DFT results

Calculations on Re6BeB2 (Pbcn, orthorhombic) with r²SCAN yield a shear modulus of 174 GPa and a Young's modulus of 452 GPa.

With r²SCAN, we obtain for LiGaH4 (I-4, tetragonal) a shear modulus of 2.5 GPa and a Young's modulus of 7 GPa.

With r²SCAN+rVV10, we obtain for MgAu6Sb (Fm-3m) a shear modulus of 11.7 GPa and a Young's modulus of 34 GPa.

With r²SCAN, we obtain for Y2NbBe4S (P3m1, trigonal) a shear modulus of 47 GPa and a Young's modulus of 119 GPa.